DFT results

Calculations on Tl2SrPbI6 (C2/m) with r2SCAN meta-GGA yield a mixing energy relative to TlPbI3 and TlSrI3 in the Cmcm structure of 1.217 meV per atom.